Simulation summary

## zinc-blende GaP (No. 216)
PET-OMAD-S (machine-learned potential) results
K_0: 78 GPa
measured: bulk modulus 90 GPa (zincblende, 300 K)

## K2CaMgF6 (No. 225)
PBEsol results
K_0: 63 GPa

## D022 NbPd3
PBEsol results
K_0: 229 GPa

## TiNbN2 (P-6m2)
r2SCAN results
K_0: 299 GPa